Heusler GdPd₂In; DFT-r2SCAN; colour CIELAB (L*) 70; colour CIELAB (a*) 13; colour CIELAB (b*) 22; colour CIELAB (C*) 25
Pd2Zn2In [P4/mbm]; DFT-r2SCAN; colour CIELAB (L*) 83; colour CIELAB (a*) 0.00; colour CIELAB (b*) 5; colour CIELAB (C*) 5
monoclinic RbNaZrS₃ [C2/c, no. 15]; r2SCAN+rVV10; electrons per atom (filled shells, Rb 4p) 6.0; band centre from the valence band top (filled shells, Rb 4p) -9.97 eV; electrons per atom (filled shells, Zr 4d) 2.6; electrons per atom (filled shells, S 3p) 4.9; band centre from the valence band top (filled shells, S 3p) -1.62 eV
CaCo4O8 [C2/m]; r2SCAN+U; energy above hull 38 meV/atom; density 4.49 g/cm³